Ti3ZnGa3Ge2 (P-62m) was studied in MACE-MPA-0 (machine-learned potential), where its VRH shear modulus G equals 30.81 GPa, its Hill Young's modulus E_H equals 84.96 GPa, its c11 equals 145.7 GPa, its c12 equals 109.6 GPa, its c13 equals 92.81 GPa and its c33 equals 169.5 GPa.
Within PET-MAD-S 1.6 (machine-learned potential), Sc2CdSiN4 (I-42m, #121) (under 10 GPa pressure) is found to have a lowest q = 0 optical phonon frequency ν_opt (minus sign if imaginary) of 144.9 cm-1.
Zn2CuPd (P4/mmm, #123) was studied in PET-OMAD-S (machine-learned potential) (remark: doubtful: it relaxed to a cell whose proportions differ from the given one's by over 8%), where its bulk elastic modulus equals 136 GPa.
YCuCl4 (I-4, #82) was studied in PBEsol (remark: doubtful: two programs disagree under PBEsol), where its birefringence (n_e − n_o) equals 0.042.
Within PET-MAD-S 1.6 (machine-learned potential), L12 CdPt3 (+0.8% equibiaxial strain in (001)) is found to have an atomic volume of 16.2 Å³ per atom.
Within PBEsol, Ga2In2N3Sb (R3m, #160) (under 8 GPa pressure) is found to have a density of states within about 0.2 eV of the Fermi energy of 0.192 states/eV per atom.
Within HSE06, TiNbHfN3 (P312, #149) is found to have an atomic volume of 10.8 Å³ per atom.
Within LDA, HfSe3 (hafnium triselenide) (P21/m, #11) (-0.5% equibiaxial strain in (001)) (remark: doubtful: the gap is so narrow that the bands may be crossed or inverted) is found to have a calculated smallest direct gap of 0.478 eV.